Computed values

1. CaLuLiS3 (C2/m, monoclinic): DFT-r2SCAN electron effective mass m* 0.40 m_0
2. Si2C3 (I-4m2, tetragonal), external pressure of 2.5 GPa: DFT-r2SCAN a-axis length 2.962 angstrom, unit cell dimension c 21.25 angstrom, density ρ 3.285 g/cc, average nearest-neighbor distance 1.810 angstrom, shortest bond length from Si to its first coordination sphere 1.847 angstrom, longest Si bond length in the first coordination shell 1.853 angstrom
3. TiMoAl2 (Imm2, orthorhombic): DFT-PBEsol E_f -0.3 eV per atom
4. Zn2CdS2Se (P3m1): DFT-PBEsol average volume per atom 18 Å³/atom
5. LaHI2 (R3m): SCAN calculated E_g (direct) 3.573 eV
6. Ga5AlSb6 (Pmm2): DFT-r2SCAN lowest optical-branch frequency at the BZ center (negative for an imaginary mode) 44.63 cm⁻¹
7. YGaSi2O7 (C2, monoclinic): DFT-PBEsol average volume per atom 11 Å³/atom
8. Sc6Sn2C (Fm-3m, cubic): HSE12 average volume per atom 21 Å³/atom